Simulation summary

crystal, symmetry, case, functional, remark, mean Fermi speed [10⁵ m/s]
YIn3, Pm-3m, at 10 GPa, r2SCAN+SOC, doubtful, 6.669
InAlNSb, R3m, -, PBE, doubtful, 3.961